DFT results

Task: estimate the vdW-DF-cx result for monoclinic ordered Ge0.4Si0.6 (Cm, #8) (remark: doubtful: it includes the strain energy of another functional's geometry).
Answer: formation energy 0.02 eV per atom